Au₃Ni (Pm3̄m, no. 221), lattice fixed to that of Pt₃Ni by LDA (remark: doubtful) -> net magnetic moment μ 0.00 μ_B/atom